Calculated properties

When the (001) surface of MoGe2 (Pnma) (8.5 Å film) is calculated with PW91, the density of states within about 0.2 eV of the Fermi level is 0.486 states/eV per atom.

We ran r2SCAN meta-GGA on the (100) face of VRuN (I-4m2) (10.1 Å film) and found that its density of states within about 0.2 eV of the Fermi level is 0.648 states/eV per atom.

We ran DFT (PBE) on the (11-20) face of Mo3CrN4 (P-6m2) (4.2 Å film) (remark: doubtful) and found that its density of states within about 0.2 eV of the Fermi level is 0.490 states/eV per atom.

We ran DFT (PBEsol) on a (110) thin film of gallium monophosphide (GaP) (about 10 Å thick, with Sb for the outermost P) (remark: doubtful) and found that its density of states within about 0.2 eV of the Fermi level is 0.062 states/eV per atom.

We ran DFT (PBEsol) on the (110) face of tetrataenite (NiFe) (8.7 Å film) and found that its density of states within about 0.2 eV of the Fermi level is 0.907 states/eV per atom and its largest spin moment on one atom is 2.907 μB.

When the (11-20) face of TiMoN2 (P-6m2) (7.1 Å film) is calculated with DFT (PBEsol), the density of states within about 0.2 eV of the Fermi level is 0.653 states/eV per atom.

When the (110) face of RuCoAl2 (P4/mmm) (4.1 Å film) is calculated with DFT (PBE), the density of states within about 0.2 eV of the Fermi level is 1.441 states/eV per atom.

We ran DFT-LDA on the (10-10) surface of alpha-NiS (P63/mmc) (8.8 Å film) and found that its density of states within about 0.2 eV of the Fermi level is 0.702 states/eV per atom.

We ran DFT (PBEsol) on the (010) face of Ag2CuSn (P21/m) (4.5 Å film) and found that its density of states within about 0.2 eV of the Fermi level is 0.517 states/eV per atom.

When a two-dimensional structure of ordered Sn0.5Ge0.5Se2 (P2/m) (2 layers) is calculated with DFT-LDA (remark: doubtful), the density of states within about 0.2 eV of the Fermi level is 0.133 states/eV per atom.

When the (001) surface of Mn (Fm-3m) (13.8 Å film) is calculated with DFT (PBE) (remark: doubtful), the density of states within about 0.2 eV of the Fermi level is 1.587 states/eV per atom.

We ran DFT (PBE) on the (110) surface of fluorite-type PtGa2 (Fm-3m) (10.5 Å film) and found that its density of states within about 0.2 eV of the Fermi level is 0.397 states/eV per atom.